Calculated properties

V$_2$RhPt (#123) by DFT-r2SCAN -> d ln M/d ln V 7.40, bulk modulus under hydrostatic loading 221 GPa
Ca$_4$Mg$_3$In (#166) by DFT-r2SCAN -> unscreened intraband plasma energy 4.76 eV, lowest of the three principal unscreened plasma energies 4.70 eV, ħω of the lowest plasmon 10.00 eV, negative of the ratio of the real to the imaginary part of the permittivity at 633 nm 0.52, fraction of incident sunlight absorbed by an opaque specimen 34 %, daylight transmission at 10 nm thickness 34 %
Cu$_6$CoO$_8$ (#225) by DFT-HSE06 -> maximum absolute local magnetic moment on Co (atomic-sphere integration) 2.65 Bohr magnetons, maximum absolute local magnetic moment on Cu (atomic-sphere integration) 0.68 Bohr magnetons, maximum absolute local magnetic moment on O (atomic-sphere integration) 0.11 Bohr magnetons
TiCuGeAs (P4/nmm) by DFT-r2SCAN -> intraband plasma frequency 2.92 eV, RMS Fermi velocity 4.92 ×10⁵ m/s, ρ·λ 29.6 ×10⁻¹⁶ Ω m², lowest Drude plasma frequency 1.81 eV, ħω_p (max) 3.34 eV, ρλ along the most favorable axis 23.9 ×10⁻¹⁶ Ω m²
Na$_5$AgAs$_2$ (#194) by r²SCAN+rVV10 -> atomic volume 24.7 Å³/atom
Ir3In4 (R-3m) by DFT-r2SCAN -> atomic volume 18.6 Å³/atom
NaCaPuF$_6$ (#143) by DFT-HSE06 -> calculated lowest direct bandgap 3.64 eV
TlCrF$_4$ (#15) by r²SCAN+U -> ∂E$_g$/∂p -9.7 meV/GPa, calculated volume deformation potential of the band gap a$_V$ 0.44 eV, d ln M/d ln V 0.02, bulk modulus under hydrostatic loading 45.2 GPa
NbNiTeSe (Pmna) by r²SCAN+rVV10 -> formation energy -0.61 eV/atom
Y2RuZn4 (P4/nmm) by DFT-r2SCAN -> bulk modulus 99 GPa
ScTiAu$_4$ (#123) by DFT-r2SCAN -> magnetic moment 0.00 μ_B/atom
MgTaCoIr (#216) by DFT-r2SCAN -> ⟨V$_{Bader}$⟩(Mg) 4.8 Å³, ⟨V$_{Bader}$⟩(Ta) 14.0 Å³, ⟨V$_{Bader}$⟩(Co) 15.0 Å³, ⟨V$_{Bader}$⟩(Ir) 25.2 Å³